WCo [R-3m], (10-10) surface, 6.2 Å film by r²SCAN => density of states within about 0.2 eV of the Fermi level 0.915 states/eV per atom, spin polarisation near the Fermi level -17.30 %, largest spin moment on one atom 1.937 μB
Fe-Pt-Pd compound Fe4Pt2Pd3 [C2/m, no. 12] by r²SCAN => density of states within about 0.2 eV of the Fermi level 0.645 states/eV per atom, spin polarisation near the Fermi level -65.20 %, largest spin moment on one atom 3.349 μB
Mg2IrSi2 (magnesium iridium silicide) [P4/mbm, no. 127], (100) slab, 15.5-Å-thick slab by GGA-PBEsol => density of states within about 0.2 eV of the Fermi level 0.383 states/eV per atom
Mg-Ru-Ga compound Mg2RuGa [P63/mmc, no. 194], (10-10) slab, 3.7-Å-thick slab by optB88-vdW => density of states within about 0.2 eV of the Fermi level 0.411 states/eV per atom
Co-Au-Sn compound Co2AuSn4 [R-3m, no. 166], (0001) slab, 9.0-Å-thick slab by GGA-PBEsol => density of states within about 0.2 eV of the Fermi level 0.531 states/eV per atom
Y-Ag-In compound Y5AgIn4 [P4/mmm, no. 123], (101) slab, 10.5-Å-thick slab by GGA-PBEsol => density of states within about 0.2 eV of the Fermi level 1.010 states/eV per atom
Ti-Co-Al compound Ti2CoAl [R3m, no. 160] by HSE => density of states within about 0.2 eV of the Fermi level 0.442 states/eV per atom, spin polarisation near the Fermi level -18.57 %, largest spin moment on one atom 1.800 μB
NbNi2Al5 [I4/mmm], (100) surface, 7.9 Å film by HISS => density of states within about 0.2 eV of the Fermi level 0.259 states/eV per atom
W-Mo compound W5Mo4 [C2/m, no. 12] by r2SCAN+rVV10+SOC => density of states within about 0.2 eV of the Fermi level 0.440 states/eV per atom
Y-Pt-In-Sn compound Y3PtIn3Sn2 [P-62m, no. 189], (10-10) slab, 19.5-Å-thick slab by HSE12s => density of states within about 0.2 eV of the Fermi level 0.344 states/eV per atom
Zn-Al compound ZnAl [P4/mmm, no. 123] by rev-vdW-DF2 => density of states within about 0.2 eV of the Fermi level 0.306 states/eV per atom, mean Fermi velocity 15.83 10⁵ m/s
Pt-Pd compound Pt3Pd7 [C2/m, no. 12], (100) slab, 13.7-Å-thick slab by DFT-LDA => density of states within about 0.2 eV of the Fermi level 2.054 states/eV per atom
Ta5Mo2 [I4/mmm] by GGA-PBEsol => density of states within about 0.2 eV of the Fermi level 0.989 states/eV per atom, shear modulus (Hill average) 67.21 GPa, Young's modulus (Hill average) 183.5 GPa, elastic constant C11 340.7 GPa, elastic constant C12 172.1 GPa, elastic constant C13 173.2 GPa
Mg-Zr-Pt-Ag compound MgZrPtAg [F-43m, no. 216], (110) slab, 9.3-Å-thick slab by GGA-PBEsol => density of states within about 0.2 eV of the Fermi level 0.658 states/eV per atom
La6CN2 [P-1], (110) surface, 12.4 Å film by HSE (remark: doubtful: the cells may differ in a second way, such as a distortion that only some of them made, so their differences needn't come from the stated change) => density of states within about 0.2 eV of the Fermi level 0.893 states/eV per atom
S1 Sc3 Se2(001) [Immm, no. 71], 17.1-Å-thick slab by r²SCAN => density of states within about 0.2 eV of the Fermi level 0.493 states/eV per atom
Y-Cu-Zn compound Y3CuZn2 [P4/mmm, no. 123], (101) slab, 6.6-Å-thick slab by HSE => density of states within about 0.2 eV of the Fermi level 0.803 states/eV per atom
SrCaAuAg [F-43m], (110) surface, 10.5 Å film by WC (remark: doubtful) => density of states within about 0.2 eV of the Fermi level 0.752 states/eV per atom
Fe-Co compound Fe2Co3, slab cut parallel to the (0001) plane, approx. thickness: 10 Å, orientation: {111} (parent cubic basis), substitution: Mn for outermost Fe by PBEsol+SOC (remark: doubtful) => density of states within about 0.2 eV of the Fermi level 1.663 states/eV per atom, largest spin moment on one atom 1.377 μB, largest orbital moment on one atom, in size 0.067 μB
As1 C2 Hf4 Se1(11-20) [P-6m2, no. 187], 8.5-Å-thick slab by HSEsol => density of states within about 0.2 eV of the Fermi level 0.347 states/eV per atom
Ca-In-Ir-Sn compound CaIn2Ir4Sn4 [I-42m, no. 121], (001) slab, 4.8-Å-thick slab by r²SCAN => density of states within about 0.2 eV of the Fermi level 0.940 states/eV per atom
La-Zr-Cu compound LaZrCu [Cmcm, no. 63] by HSE => density of states within about 0.2 eV of the Fermi level 0.791 states/eV per atom
HfNi2Si2 [P4/nmm], (100) surface, 5.5 Å film by GGA-PBEsol => density of states within about 0.2 eV of the Fermi level 0.632 states/eV per atom
Hf4CuP (hafnium copper phosphide) [P4/mcc, no. 124], (101) slab, 6.0-Å-thick slab by GGA-PBEsol => density of states within about 0.2 eV of the Fermi level 1.103 states/eV per atom